r²SCAN+rVV10 run on C8H9BrF3NO (P1) finished: average Bader volume of C = 7.7 Å³, average Bader volume of H = 6.1 Å³, average Bader volume of O = 17.3 Å³, average Bader volume of N = 13.2 Å³, average Bader volume of Br = 35.6 Å³, average Bader volume of F = 15.1 Å³